Simulation summary

Calculations on SnTe (space group R-3m) (on the lattice of GeTe) with PBEsol (remark: doubtful) yield an average DOS within approximately ±0.2 eV of the Fermi level of 0.116 states/eV per atom.
Calculations on Sn2GeTe3 (space group P-3m1) (ε_biax = +1.6% in the (10-10) plane) with PET-OMat-S (machine-learned potential) yield a volume per atom of 31 Å³/atom.
Calculations on TiMo (space group Cmmm) with MACE-MPA-0 (machine-learned potential) yield an incompressibility of 180 GPa.
Calculations on ordered Si0.5Ge0.5 (space group P3m1) (pressure: 1 GPa) with PBE yield a ΔV/V0 of -1.289 %.
Calculations on CsVBr3 (space group P63/mmc) (magnetic ordering: ferromagnetic) with PBE yield a total magnetic moment per atom of 0.6 μ_B/atom.
With PBEsol, we obtain for cubic zirconium carbide (pressure: 20 GPa) a theoretical bandgap energy of 0.0 eV.
Calculations on La2MnSnO6 (space group Fm-3m) (pressure: 10 GPa) with PBE yield a cell length a of 7.968 Å, a ρ of 7.189 g cm⁻³, an average nearest-neighbor distance ⟨dNN⟩ of 2.147 Å and a mean Mn-site bond distance (CN = 6) of 1.976 Å.
With PBEsol, we obtain for ordered Hg0.5Zn0.5Te (space group P3m1) (ε_biax = +1.5% in the (0001) plane) a volume per atom of 32 Å³/atom.
Calculations on TaNSe (space group P21/c) with r2SCAN yield a cell length a of 5.548 Å, a b lattice parameter of 5.729 Å, a unit-cell edge length c of 5.585 Å, a ρ of 10.37 g cm⁻³, an average nearest-neighbor distance ⟨dNN⟩ of 2.258 Å and a β (conventional cell) of 98.60 deg.
Calculations on ordered W0.75Mo0.25 (space group Pm-3m) with PBE yield a ΔHf of 0.5 eV/atom.
Calculations on HfZrN (space group Pm) with LDA (remark: doubtful: it includes the strain energy of another functional's geometry) yield a ΔHf of -1.7 eV/atom.
Calculations on a sheet of GST124 with PBEsol (remark: doubtful) yield an ionization energy of 4.6 eV.